Simulation summary

Formula	System	Functional	Remark	Result
pristine (0001) facet of α-phase Al2O3	Br atom (bonded to Al of the surface) of reacted SiBr4 (split into Br3Si (on Al and O) and Br (on Al)), coverage 0.73 per nm²	r²SCAN ΔSCF on r²SCAN+rVV10 geometries	its lab check passed, but had no case like this; other products may be lower	Br 3d5/2 XPS binding energy referred to the vacuum level of the surface before adsorption and calibrated to a single measured peak 73.12 eV
Ru(0001) (clean surface)	Br atom (bonded to 3 Ru of the surface; one of 3 alike) of reacted SiBr4 (split into BrSi (on Ru) and 3 × Br (on Ru)), coverage 0.99 per nm²	RPBE ΔSCF on r²SCAN+rVV10 geometries	its lab check passed, but had no case like this; other products may be lower	Fermi-referenced Br 3d5/2 XPS binding energy calibrated to a single measured peak 69.36 eV
Cu(111) (clean surface)	Br atom (bonded to Hf, and to 2 Cu of the surface; one of 2 alike) of intact adsorbed HfBr4, coverage 1.14 per nm²	RPBE ΔSCF on r²SCAN+rVV10 geometries	its lab check passed, but had no case like this	Fermi-referenced Br 3d5/2 XPS binding energy calibrated to a single measured peak 69.09 eV
bare NiSi(010), in the setting Pnma, whose b is the shortest axis	Br atom (bonded to Si of the surface) of adsorbed atomic Br, coverage 0.89 per nm²	r²SCAN ΔSCF on r²SCAN+rVV10 geometries	its lab check passed, but had no case like this; the thin slab distorts; the surface is metastable, as it has a lower form	Fermi-referenced Br 3d5/2 XPS binding energy calibrated to a single measured peak 68.84 eV